Calculated properties

PtS₂ (0001) (P-3m1) deposited on TeO₃ (0001) (R-3c) by r2SCAN+rVV10 with HSE06 band edges -> valence band offset ΔEv (positive if lower in the substrate) 2.72 eV, conduction band offset ΔEc (positive if lower in the substrate) 0.78 eV
La in place of Ge or Si at the interface of SiO2 on Si0.75Ge0.25(001), 1.66×10¹⁴ per cm² by r²SCAN (remark: energies inside the insulator are largely the cost of charging the slab; a lone dopant may differ; an idealized interface; this method failed its lab check) -> site energy when replacing silicon in the interior of SiO₂, with the main interface site taken as zero 1.83 eV
P-3m1 Ti2O(0001) on Fd-3m ZnGa2O4(111) by r2SCAN+rVV10 with HSE06 band edges (remark: this method failed a lab check: a barrier's change between two metals on one substrate) -> n-type barrier height -0.15 eV, p-type barrier height 4.57 eV
KNb₀.₇₅Sb₀.₂₅O₃/PbTiO₃ heterojunction, pseudomorphic on PbTiO₃(001) by a dielectric-dependent hybrid + SOC (remark: this method failed a lab check: barrier for electrons) -> conduction band offset ΔEc (positive if lower in the first layer) 0.486 eV
β-Al₁.₂₅In₀.₅Ga₀.₂₅O₃/β-Al₀.₅Ga₁.₅O₃ heterojunction, pseudomorphic on β-Ga₂O₃(−201) by a dielectric-dependent hybrid + SOC (remark: this method failed a lab check: barrier for holes) -> valence band offset ΔEv (positive if lower in the second layer) 0.112 eV
monolayer HfSe2 on ZrSiSe by r2SCAN+rVV10 with HSE06 band edges (remark: this method failed a lab check: a barrier's change between two contacts, against spectra) -> n-type barrier height 0.303 eV, p-type barrier height 0.833 eV
K/AlGaN₂ (000-1) interface by r²SCAN -> specific interface energy γi 1.76 J m-2
LiAlSi (110) (F-43m) covered by AlInAs₂ (100) (P-4m2) [zincblende (110)] by r2SCAN+rVV10 -> separation work 1.91 J m-2, d_min (film–substrate) 2.51 Å, interface dipole 0.53 eV
Ir (111)/LiF (110) (rock salt structure) by r2SCAN+rVV10 with HSE06 band edges -> n-type barrier height 6.91 eV
W₃Ir/amorphous HfO₂ by r²SCAN (remark: a learned potential made the glass) -> vacuum work function of the electrode cleaved from the insulator 4.417 eV, unrelaxed W_sep 3.128 J m-2
InAs/In₀.₁₂₅Ga₀.₈₇₅As₀.₁₂₅Sb₀.₈₇₅ heterojunction, pseudomorphic on GaAs₀.₀₆₂₅Sb₀.₉₃₇₅(001) by HSE06 + SOC -> conduction band offset ΔEc (positive if lower in the first layer) 0.698 eV, valence band offset ΔEv (positive if lower in the second layer) -0.576 eV, theoretical Eg(first layer) 0.303 eV, theoretical Eg(second layer) 0.425 eV
SrN₂O₆ (100) (Pa-3) deposited on CaH₂ (100) (Pnma) by r2SCAN+rVV10 with HSE06 band edges -> valence band offset ΔEv (positive if lower in the substrate) -3.64 eV, conduction band offset ΔEc (positive if lower in the substrate) -1.99 eV
Cs₂TeBr₆ (100) (Fm-3m) covered by SrO (100) (Fm-3m) by r2SCAN+rVV10 -> separation work 0.19 J m-2, d_min (film–substrate) 3.37 Å, interface dipole -0.15 eV
TiN (001)/WSi₂ (001) (molybdenum disilicide structure) by r2SCAN+rVV10 -> ideal work of separation (W_sep) 2.00 J m-2, adhesion energy Wad (capped at twice the metal's surface energy) 2.00 J m-2, interface distance d_int 2.31 Å
BaMg₂P₂ (0001) (P-3m1) covered by NiMnSb (111) (F-43m) by r2SCAN+rVV10 -> d_min (film–substrate) 2.49 Å, interface dipole 0.22 eV
tin replacing germanium or silicon at the interface between the Ge layer and the Si₀.₂₅Ge₀.₇₅(001) substrate, 0.79×10¹⁴/cm² by r²SCAN (remark: the alloy is an ordered stand-in) -> impurity segregation energy (interface minus bulk Si₀.₂₅Ge₀.₇₅) 0.00 eV, ΔE_seg (bulk Ge → interface) -0.01 eV, change in the band offsets of Ge relative to Si₀.₂₅Ge₀.₇₅ 0.00 eV
Ba₂ZrO₄ (001) (I4/mmm) covered by RbI (100) (Fm-3m) by r2SCAN+rVV10 -> separation work 0.27 J m-2, d_min (film–substrate) 2.92 Å, interface dipole 0.52 eV
SrCaSi (001) (Pnma) covered by K₂HgO₂ (001) (I4/mmm) by r2SCAN+rVV10 -> separation work 0.48 J m-2, d_min (film–substrate) 2.45 Å, interface dipole -1.75 eV
Ni3Sn4 on AlN(000-1) by r2SCAN with HSE06 band edges (remark: this method failed its lab check) -> n-type barrier height 3.06 eV, p-type barrier height 2.55 eV
AgInO₂ (01-12) (R-3m) covered by PdSi (111) (Pnma) by r2SCAN+rVV10 (remark: this method failed a lab check: work of separation) -> separation work 1.89 J m-2
ScPtSb (110) (F-43m) covered by FeNi₃ (110) (Pm-3m) by r2SCAN+rVV10 -> d_min (film–substrate) 2.45 Å, interface dipole 0.26 eV
HfSi (001) (Pnma) covered by WSi₂ (110) (I4/mmm) by r2SCAN+rVV10 -> separation work 3.04 J m-2, d_min (film–substrate) 2.49 Å, junction contact potential 0.51 eV
film of amorphous Ba₀.₈Ga₀.₂O₀.₉₄N₀.₁ on GaN by r2SCAN with hybrid band edges (remark: a learned potential made the glass) -> valence band offset ΔEv (positive if lower in the insulator) -0.456 eV
β-Al₀.₇₅Ga₁.₂₅O₃/β-Al₀.₂₅Ga₁.₇₅O₃ heterojunction, pseudomorphic on β-Ga₂O₃(010) by a dielectric-dependent hybrid + SOC (remark: this method failed a lab check: barrier for holes) -> valence band offset ΔEv (positive if lower in the second layer) -0.018 eV